Calculated properties

We ran r2SCAN on Mg6AgAl(100) surface (space group I4/mmm) (11.2 Å thin film) and found that its average nearest-neighbor distance ⟨dNN⟩ is 2.897 Å, its height difference between the highest and lowest nuclei in the film is 9.453 Å and its min. internuclear distance is 2.738 Å.